Q: What does r²SCAN give for Ba2SrY3Ag3Ga3 (Imm2)?
A: The formation energy per atom is -0.28 eV atom⁻¹.

Task: estimate the r²SCAN result for Na4HgP2 (R-3m, No. 166).
Answer: theoretical energy gap 1.25 eV

Q: What does rev-vdW-DF2 give for NbMo3Se6Te2 (P3m1, No. 156) (+1.6% biaxial strain parallel to (0001), zero out-of-plane strain)?
A: The theoretical energy gap is 0.00 eV.

Q: What does HSE06 give for TaPd (P4/nmm, No. 129) (remark: doubtful: it includes the strain energy of another functional's geometry)?
A: The formation energy per atom is -0.50 eV atom⁻¹.